Crystal & System & Functional & Remark & Result \\
\hline
a 4-atom W cluster on bare wurtzite ZnO(10-10) & lowest form found, unreacted with the surface & HSE06+D3(BJ)//r2SCAN+rVV10 & the same calculation in r2SCAN+rVV10 missed its lab check; rests on an intact structure that is metastable against reacting with the surface; the program warned about an electronic state & energy per atom to break the cluster up completely into isolated adatoms on the surface 2.18 eV \\
rhenium cluster (n = 2) on a bare ZrN(100) substrate & lowest-energy isomer identified, without surface reaction & RPBE & the same calculation in r2SCAN+rVV10 missed its lab check & energy per atom to break the cluster up completely into isolated adatoms on the surface 0.72 eV; reaction energy for cluster(N) → cluster(N−1) + isolated adatom, all adsorbed 1.45 eV; formation energy per atom with respect to bulk metal 2.91 eV; average energy per atom needed to remove all atoms of the cluster from the surface to vacuum as free atoms 4.14 eV \\
Re_2 on fully CH3-terminated Si(111) (one CH3 on each top Si atom) & lowest-energy isomer identified, without surface reaction & HSE06+D3(BJ)//r2SCAN+rVV10 & the same calculation in r2SCAN+rVV10 missed its lab check; rests on an intact structure that is metastable against reacting with the surface & energy per atom to break the cluster up completely into isolated adatoms on the surface 1.10 eV; reaction energy for cluster(N) → cluster(N−1) + isolated adatom, all adsorbed 2.20 eV; average energy per atom needed to remove all atoms of the cluster from the surface to vacuum as free atoms 1.40 eV \\